Calculated properties

Formula; Case; Functional; Remark; Result
one Cl atom replacing one O atom in a-InGaZnO4; parent site O, CN = 4: Zn 1.91 Å, In 2.16 Å, In 2.16 Å, In 2.29 Å, Fermi level: CBM, references: ½Cl2, ½O2; hybrid DFT (HSE06); "a learned potential made the glass; not checked against measurements; one site in one model"; "E_f (q = +1) 2.69 eV; E_f (q = -1) 4.45 eV"
H_i close to the Si(001)–Si3N4 boundary; 0.3 Å into the Si from interface 2, bonded to 1 N at charge +1, bonded to 1 Si at charge -1, Fermi level at the VBM of Si, against H2 molecules; DFT (r2SCAN); "one site in one model; the H stays a proton, with its electrons on the stack's own atoms; not checked against measurements"; E_f (q = 0) 0.49 eV